Crystal; Space group; Case; Method; Ge–O distance to the 3 nearest O neighbors [angstrom]; Ge–O stretching force constant for the 3 nearest O neighbors [eV/Å²]; Interatomic distance r between Ge and its 4th–6th closest O atoms [angstrom]; Ge–O stretching force constant for the 4th to 6th nearest O atoms [eV/Å²]
alpha-Al2O3; R-3c; Ge on Al's site, charge -1; r2SCAN; 2.07; 3.8; 2.29; 0.8